Simulation summary

non-crystalline In-Zn oxide of metal composition In:Zn = 1:5, Zn atom (bonded to 3 O; to 4 O without the defect; 1.84 Å from the defect) at an O vacancy (charge 0; the missing O was bonded to 4 Zn; nearest metals Zn at 1.6 Å, Zn at 1.7 Å, Zn at 1.8 Å, Zn at 2.5 Å and In at 3.0 Å); HSE06 on r²SCAN geometries (remark: such values missed their lab check; a learned potential made the glass; it may ionize in a larger cell; the sign means little, as η is near 1); ⁶⁷Zn quadrupole coupling C_Q (eQV_zz/h) -19.2 MHz